DFT results

a-InGaZnO4 cooled at a rate of 270 × 10¹² K/s, O atom (bonded to 2 In, 1 Ga and 1 Zn; 2.87 Å from the defect) at an O vacancy holding one H (charge +1; as H on metal; the missing O was bonded to 2 In and 2 Zn; nearest metals In at 1.9 Å, In at 2.4 Å, Zn at 2.8 Å, Zn at 2.8 Å and Zn at 3.0 Å) / LAK on r²SCAN geometries (remark: such values missed their lab check; a learned potential made the glass) / ¹⁷O quadrupolar coupling constant C_Q: -3.14 MHz